Computed values

| Formula | Space group | Case | Functional | Result |
|---|---|---|---|---|
| scandium pyrogermanate | C2/m | in the unit cell of Sc$_{2}$Si$_{2}$O$_{7}$ | LAK | mean electron effective mass 0.55 electron masses |
| P1 Si5 | - | isolated sheet | PBEsol | formation energy 0.43 eV per atom |